Relaxed structures from a DFT study of these cases:
- the Cu-C pair (Cu on Co's site and interstitial C) in Co (Fm-3m); 108-site supercell
- Cu on Co's site in Co (Fm-3m); 108-site supercell
- interstitial C in Co (Fm-3m); 108-site supercell

They can include metastable forms, forms that only their symmetry keeps from distorting, and reference structures, such as a clean host or a free molecule. Many lattices were held, and may come from another functional. Learned potentials proposed many of the starting structures, and made any amorphous part.

A supercell with Cu in place of Co (107 Co and 1 Cu atoms, net moment 190.3 μB), relaxed in r2SCAN:
108
Lattice="0 -10.5386 0 -10.5386 0 0 0 0 -10.5386" pbc="T T T"
Co -5.269 -8.782 -10.536
Co 0 -3.513 -10.536
Co -5.269 -10.536 -8.782
Co -7.033 -8.782 -8.782
Co -3.506 -8.782 -8.782
Cu 0 -8.782 -8.782
Co -8.769 -7.013 -8.782
Co -5.269 -7.028 -8.782
Co -1.769 -7.013 -8.782
Co -7.028 -5.271 -8.782
Co -3.511 -5.271 -8.782
Co 0 -5.276 -8.782
Co -8.785 -3.513 -8.782
Co -5.269 -3.513 -8.782
Co -1.754 -3.513 -8.782
Co -7.028 -1.754 -8.782
Co -3.511 -1.754 -8.782
Co 0 -1.749 -8.782
Co -8.769 -0.013 -8.782
Co -1.769 -0.013 -8.782
Co -8.769 -8.782 -7.013
Co -5.269 -8.782 -7.028
Co -1.769 -8.782 -7.013
Co -7.023 -7.024 -7.024
Co -3.515 -7.024 -7.024
Co 0 -7.013 -7.013
Co -8.78 -5.267 -7.024
Co -5.269 -5.269 -7.027
Co -1.758 -5.267 -7.024
Co -7.026 -3.513 -7.027
Co -3.513 -3.513 -7.027
Co 0 -3.513 -7.028
Co -8.78 -1.759 -7.024
Co -5.269 -1.756 -7.027
Co -1.758 -1.759 -7.024
Co -7.023 -0.002 -7.024
Co -3.515 -0.002 -7.024
Co 0 -0.013 -7.013
Co -7.028 -8.782 -5.271
Co -3.511 -8.782 -5.271
Co 0 -8.782 -5.276
Co -8.78 -7.024 -5.267
Co -5.269 -7.027 -5.269
Co -1.758 -7.024 -5.267
Co -7.026 -5.269 -5.269
Co -3.513 -5.269 -5.269
Co 0 -5.271 -5.271
Co -8.783 -3.513 -5.269
Co -5.269 -3.513 -5.27
Co -1.755 -3.513 -5.269
Co -7.026 -1.756 -5.269
Co -3.513 -1.756 -5.269
Co 0 -1.754 -5.271
Co -8.78 -0.002 -5.267
Co -5.269 0.001 -5.269
Co -1.758 -0.002 -5.267
Co 0 -10.536 -3.513
Co -8.785 -8.782 -3.513
Co -5.269 -8.782 -3.513
Co -1.754 -8.782 -3.513
Co -7.026 -7.027 -3.513
Co -3.513 -7.027 -3.513
Co 0 -7.028 -3.513
Co -8.783 -5.269 -3.513
Co -5.269 -5.27 -3.513
Co -1.755 -5.269 -3.513
Co -7.026 -3.513 -3.513
Co -3.512 -3.513 -3.513
Co 0 -3.513 -3.513
Co -8.783 -1.756 -3.513
Co -5.269 -1.756 -3.513
Co -1.755 -1.756 -3.513
Co -7.026 0.001 -3.513
Co -3.513 0.001 -3.513
Co -7.028 -8.782 -1.754
Co -3.511 -8.782 -1.754
Co -8.78 -7.024 -1.759
Co -5.269 -7.027 -1.756
Co -1.758 -7.024 -1.759
Co -7.026 -5.269 -1.756
Co -3.513 -5.269 -1.756
Co 0 -5.271 -1.754
Co -8.783 -3.513 -1.756
Co -5.269 -3.513 -1.756
Co -1.755 -3.513 -1.756
Co -7.026 -1.756 -1.756
Co -3.513 -1.756 -1.756
Co 0 -1.754 -1.754
Co -8.78 -0.002 -1.759
Co -5.269 0.001 -1.756
Co -1.758 -0.002 -1.759
Co 0 -8.782 -1.749
Co -8.769 -8.782 -0.013
Co -1.769 -8.782 -0.013
Co -7.023 -7.024 -0.002
Co -3.515 -7.024 -0.002
Co 0 -7.013 -0.013
Co -8.78 -5.267 -0.002
Co -5.269 -5.269 0.001
Co -1.758 -5.267 -0.002
Co -7.026 -3.513 0.001
Co -3.513 -3.513 0.001
Co -8.78 -1.759 -0.002
Co -5.269 -1.756 0.001
Co -1.758 -1.759 -0.002
Co -7.023 -0.002 -0.002
Co -3.515 -0.002 -0.002
Co 0 -0.013 -0.013

A supercell with Cu in place of Co and interstitial C (1 C, 107 Co and 1 Cu atoms, net moment 188.8 μB), relaxed in r2SCAN:
109
Lattice="0 -10.5386 0 -10.5386 0 0 0 0 -10.5386" pbc="T T T"
Cu 0 -8.889 -8.782
Co -7.022 -8.792 -8.782
Co -3.517 -8.792 -8.782
Co -8.678 -7.025 -8.782
Co -5.269 -7.026 -8.782
Co -1.861 -7.025 -8.782
C 0 -6.959 -8.782
Co -7.019 -5.264 -8.782
Co -3.52 -5.264 -8.782
Co 0 -5.132 -8.782
Co -8.767 -3.495 -8.782
Co -5.269 -3.511 -8.782
Co -1.771 -3.495 -8.782
Co -7.017 -1.755 -8.782
Co -3.522 -1.755 -8.782
Co 0 -1.759 -8.782
Co -8.754 -0.033 -8.782
Co -5.269 -0.005 -8.782
Co -1.785 -0.033 -8.782
Co -8.747 -8.801 -6.991
Co -5.269 -8.786 -7.024
Co -1.791 -8.801 -6.991
Co -7.013 -7.025 -7.013
Co -3.526 -7.025 -7.013
Co -8.764 -5.253 -7.008
Co -5.269 -5.266 -7.023
Co -1.775 -5.253 -7.008
Co -7.021 -3.511 -7.023
Co -3.518 -3.511 -7.023
Co 0 -3.495 -7.011
Co -8.773 -1.764 -7.017
Co -5.269 -1.759 -7.02
Co -1.766 -1.764 -7.017
Co -7.017 -0.007 -7.019
Co -3.521 -0.007 -7.019
Co 0 -0.033 -6.997
Co 0 -7.025 -6.922
Co -7.022 -8.784 -5.265
Co -3.517 -8.784 -5.265
Co 0 -8.792 -5.265
Co -8.769 -7.025 -5.257
Co -5.269 -7.022 -5.26
Co -1.769 -7.025 -5.257
Co -7.023 -5.266 -5.266
Co -3.516 -5.266 -5.266
Co 0 -5.264 -5.262
Co -8.779 -3.511 -5.264
Co -5.269 -3.511 -5.267
Co -1.759 -3.511 -5.264
Co -7.022 -1.758 -5.266
Co -3.516 -1.758 -5.266
Co 0 -1.755 -5.26
Co -8.776 -0.007 -5.261
Co -5.269 -0.001 -5.265
Co -1.763 -0.007 -5.261
Co -8.78 -8.786 -3.513
Co -5.269 -8.785 -3.513
Co -1.758 -8.786 -3.513
Co -7.017 -7.022 -3.513
Co -3.522 -7.022 -3.513
Co 0 -7.026 -3.513
Co -8.779 -5.266 -3.513
Co -5.269 -5.26 -3.513
Co -1.759 -5.266 -3.513
Co -7.023 -3.511 -3.513
Co -3.515 -3.511 -3.513
Co 0 -3.511 -3.513
Co -8.777 -1.759 -3.513
Co -5.269 -1.757 -3.513
Co -1.762 -1.759 -3.513
Co -7.021 -0.001 -3.513
Co -3.517 -0.001 -3.513
Co 0 -0.005 -3.513
Co -7.022 -8.784 -1.76
Co -3.517 -8.784 -1.76
Co 0 -8.792 -1.76
Co -8.769 -7.025 -1.769
Co -5.269 -7.022 -1.765
Co -1.769 -7.025 -1.769
Co -7.023 -5.266 -1.76
Co -3.516 -5.266 -1.76
Co 0 -5.264 -1.763
Co -8.779 -3.511 -1.761
Co -5.269 -3.511 -1.759
Co -1.759 -3.511 -1.761
Co -7.022 -1.758 -1.76
Co -3.516 -1.758 -1.76
Co 0 -1.755 -1.765
Co -8.776 -0.007 -1.765
Co -5.269 -0.001 -1.761
Co -1.763 -0.007 -1.765
Co 0 -7.025 -0.104
Co -8.747 -8.801 -0.035
Co -5.269 -8.786 -0.002
Co -1.791 -8.801 -0.035
Co -7.013 -7.025 -0.013
Co -3.526 -7.025 -0.013
Co -8.764 -5.253 -0.018
Co -5.269 -5.266 -0.003
Co -1.775 -5.253 -0.018
Co -7.021 -3.511 -0.003
Co -3.518 -3.511 -0.003
Co 0 -3.495 -0.015
Co -8.773 -1.764 -0.009
Co -5.269 -1.759 -0.005
Co -1.766 -1.764 -0.009
Co -7.017 -0.007 -0.007
Co -3.521 -0.007 -0.007
Co 0 -0.033 -0.028

A supercell with Cu in place of Co and interstitial C (1 C, 107 Co and 1 Cu atoms, net moment 188.5 μB), relaxed in r2SCAN:
109
Lattice="0 -10.5386 0 -10.5386 0 0 0 0 -10.5386" pbc="T T T"
Co -5.26 -8.793 -10.536
C -8.791 -7.035 -10.53
Co -5.26 -5.259 -10.537
Co -7.015 -3.503 -10.537
Co -3.515 -3.504 -10.536
Co -0.011 -3.503 -10.536
Co -5.26 -1.758 -10.536
Co -7.016 -8.797 -8.767
Co -3.505 -8.784 -8.78
Cu -0.007 -8.79 -8.775
Co -5.26 -7.029 -8.771
Co -1.777 -7.012 -8.775
Co -7.01 -5.254 -8.764
Co -3.513 -5.268 -8.778
Co -0.015 -5.26 -8.767
Co -8.785 -3.503 -8.771
Co -5.266 -3.509 -8.777
Co -1.757 -3.51 -8.779
Co -7.025 -1.757 -8.778
Co -3.51 -1.753 -8.775
Co -0.002 -1.749 -8.78
Co -8.768 -0.021 -8.775
Co -5.266 -0.001 -8.779
Co -1.77 -0.013 -8.782
Co -8.761 -7.005 -8.669
Co -8.768 -8.789 -7.005
Co -5.266 -8.786 -7.025
Co -1.77 -8.783 -7.012
Co -7.01 -7.024 -7.01
Co -3.516 -7.024 -7.016
Co -0.007 -7.012 -7.005
Co -8.78 -5.254 -7.01
Co -5.265 -5.267 -7.02
Co -1.762 -5.266 -7.02
Co -7.023 -3.509 -7.02
Co -3.513 -3.511 -7.023
Co -0.004 -3.51 -7.025
Co -8.781 -1.759 -7.016
Co -5.267 -1.757 -7.023
Co -1.76 -1.758 -7.022
Co -7.022 -0.005 -7.02
Co -3.515 -0.004 -7.022
Co -0.001 -0.013 -7.012
Co -7.025 -8.786 -5.269
Co -3.51 -8.79 -5.273
Co -0.002 -8.784 -5.277
Co -8.78 -7.023 -5.264
Co -5.26 -7.028 -5.268
Co -1.766 -7.024 -5.267
Co -7.022 -5.266 -5.267
Co -3.514 -5.264 -5.269
Co -0.004 -5.268 -5.269
Co -8.785 -3.504 -5.268
Co -5.267 -3.511 -5.268
Co -1.759 -3.511 -5.269
Co -7.021 -1.757 -5.269
Co -3.513 -1.757 -5.269
Co -0.008 -1.753 -5.273
Co -8.781 -0.01 -5.267
Co -5.267 -0.002 -5.269
Co -1.76 -0.004 -5.267
Co -8.785 -8.793 -3.523
Co -5.266 -8.787 -3.516
Co -1.757 -8.786 -3.516
Co -7.015 -7.027 -3.522
Co -3.515 -7.028 -3.522
Co -0.011 -7.029 -3.523
Co -8.784 -5.259 -3.522
Co -5.267 -5.268 -3.516
Co -1.762 -5.267 -3.517
Co -7.024 -3.51 -3.516
Co -3.514 -3.511 -3.515
Co -0.005 -3.509 -3.516
Co -8.785 -1.758 -3.522
Co -5.267 -1.757 -3.515
Co -1.759 -1.757 -3.515
Co -7.023 -0.005 -3.517
Co -3.513 -0.002 -3.515
Co -0.004 -0.001 -3.516
Co -8.782 -7.026 -1.861
Co -7.01 -8.8 -1.772
Co -3.513 -8.786 -1.757
Co -0.015 -8.797 -1.766
Co -5.26 -7.027 -1.767
Co -1.772 -7.024 -1.772
Co -7.009 -5.252 -1.774
Co -3.516 -5.266 -1.76
Co -0.018 -5.254 -1.772
Co -8.784 -3.503 -1.767
Co -5.267 -3.51 -1.758
Co -1.762 -3.509 -1.759
Co -7.022 -1.759 -1.76
Co -3.514 -1.757 -1.761
Co -0.004 -1.757 -1.757
Co -8.78 -0.016 -1.772
Co -5.265 -0.005 -1.759
Co -1.762 -0.005 -1.76
Co -8.761 -8.895 -0.021
Co -1.777 -8.789 -0.014
Co -6.921 -7.026 0
Co -3.518 -7.023 -0.002
Co -0.113 -7.005 -0.021
Co -1.772 -5.254 -0.002
Co -8.782 -5.165 0
Co -8.78 -1.761 -0.002
Co -1.766 -1.759 -0.001
Co -7.01 -0.016 -0.002
Co -3.516 -0.01 -0.001
Co -0.007 -0.021 -0.014

A supercell with Cu in place of Co and interstitial C (1 C, 107 Co and 1 Cu atoms, net moment 188.6 μB), relaxed in r2SCAN:
109
Lattice="0 -10.5386 0 -10.5386 0 0 0 0 -10.5386" pbc="T T T"
Co -5.258 -10.536 -8.782
Co -7.017 -8.794 -8.782
Co -3.505 -8.793 -8.782
Cu -0.013 -8.79 -8.782
Co -8.772 -7.12 -8.782
Co -5.26 -7.042 -8.782
Co -1.785 -7.023 -8.782
C -8.777 -5.26 -8.782
Co -6.919 -5.275 -8.782
Co -3.517 -5.272 -8.782
Co -0.108 -5.28 -8.782
Co -5.261 -3.5 -8.782
Co -1.767 -3.505 -8.782
Co -8.778 -3.398 -8.782
Co -7.014 -1.738 -8.782
Co -3.512 -1.748 -8.782
Co -0.007 -1.739 -8.782
Co -8.768 -0.01 -8.782
Co -1.775 -0.01 -8.782
Co -7.018 -10.537 -7.02
Co -8.771 -8.789 -7.006
Co -5.264 -8.786 -7.024
Co -1.774 -8.785 -7.009
Co -7.008 -7.039 -7.007
Co -3.518 -7.029 -7.019
Co -0.022 -7.028 -6.995
Co -5.261 -5.27 -7.016
Co -1.772 -5.269 -7.013
Co -7.008 -3.494 -7.008
Co -3.516 -3.511 -7.022
Co -0.017 -3.496 -7.013
Co -5.265 -1.752 -7.023
Co -1.763 -1.757 -7.023
Co -8.776 -1.746 -7.012
Co -3.514 -0.003 -7.017
Co -0.002 -0.014 -7.009
Co -8.785 -5.262 -6.918
Co -7.025 -8.784 -5.268
Co -3.51 -8.787 -5.267
Co 0 -8.787 -5.273
Co -8.782 -7.032 -5.258
Co -5.268 -7.03 -5.265
Co -1.762 -7.029 -5.261
Co -7.017 -5.268 -5.259
Co -3.516 -5.272 -5.26
Co -0.013 -5.27 -5.256
Co -8.783 -3.5 -5.258
Co -5.266 -3.511 -5.265
Co -1.76 -3.512 -5.267
Co -7.02 -1.752 -5.265
Co -3.512 -1.757 -5.267
Co -0.002 -1.752 -5.27
Co -8.777 -0.001 -5.259
Co -5.265 0 -5.267
Co -1.759 -0.005 -5.265
Co -7.017 -10.537 -3.513
Co -8.784 -8.789 -3.513
Co -5.267 -8.786 -3.513
Co -1.753 -8.788 -3.513
Co -7.024 -7.029 -3.513
Co -3.514 -7.036 -3.513
Co -0.004 -7.033 -3.513
Co -8.783 -5.269 -3.513
Co -5.264 -5.27 -3.513
Co -1.767 -5.27 -3.513
Co -7.023 -3.508 -3.513
Co -3.513 -3.509 -3.513
Co -0.005 -3.508 -3.513
Co -5.265 -1.754 -3.513
Co -1.756 -1.757 -3.513
Co -8.782 -1.747 -3.513
Co -3.511 -0.002 -3.513
Co -0.003 0 -3.513
Co -7.025 -8.784 -1.758
Co -3.51 -8.787 -1.758
Co 0 -8.787 -1.753
Co -8.782 -7.032 -1.768
Co -5.268 -7.03 -1.761
Co -1.762 -7.029 -1.764
Co -7.017 -5.268 -1.766
Co -3.516 -5.272 -1.766
Co -0.013 -5.27 -1.769
Co -8.783 -3.5 -1.768
Co -5.266 -3.511 -1.761
Co -1.76 -3.512 -1.758
Co -7.02 -1.752 -1.761
Co -3.512 -1.757 -1.759
Co -0.002 -1.752 -1.756
Co -8.777 -0.001 -1.767
Co -5.265 0 -1.759
Co -1.759 -0.005 -1.761
Co -8.785 -5.262 -0.108
Co -7.018 -10.537 -0.006
Co -8.771 -8.789 -0.02
Co -5.264 -8.786 -0.002
Co -1.774 -8.785 -0.017
Co -7.008 -7.039 -0.019
Co -3.518 -7.029 -0.007
Co -0.022 -7.028 -0.031
Co -5.261 -5.27 -0.01
Co -1.772 -5.269 -0.013
Co -7.008 -3.494 -0.017
Co -3.516 -3.511 -0.003
Co -0.017 -3.496 -0.013
Co -5.265 -1.752 -0.003
Co -1.763 -1.757 -0.002
Co -8.776 -1.746 -0.014
Co -3.514 -0.003 -0.009
Co -0.002 -0.014 -0.016
